Computed values

Formula; Space group; Theory; Remark; Mixing energy relative to Mg3As2P4 and Zn3As2P4 in the P-43m structure [meV per atom]
MgZn2As2P4; P-42m; LDA; doubtful: the cell and its end members may not have kept one structure; 0.494